Simulation summary

## InAl2As3 in Cc, (010) surface, film thickness 6.2 Å
AM05 results
ionization potential: 5.10 eV

## CaLa2ZrO6 in R-3, (11-20) surface, film thickness 8.9 Å
DFT (r2SCAN) results
ionization potential: 5.51 eV

## KRhTe2 in P-3m1, (10-10) surface, film thickness 17.7 Å
DFT (LDA) results
ionization potential: 4.14 eV

## MgCd2SSe2 in Immm, (001) surface, film thickness 11.7 Å
DFT (r2SCAN) results
ionization potential: 5.56 eV

## LuCuO2 in R-3m, (11-20) surface, film thickness 3.4 Å
r²SCAN+rVV10 results
ionization potential: 4.95 eV

## Ca2PbSnO6 in P2_1/c, (010) surface, film thickness 5.8 Å
AM05 results
ionization potential: 5.40 eV

## LiBaAlF6 in P312, (11-20) surface, film thickness 10.3 Å
hybrid DFT (HSE06) results
ionization potential: 9.40 eV

## MgScGa in F-43m, (110) surface, 6.8 Å film
hybrid DFT (HSE06) results
ionization potential: 4.06 eV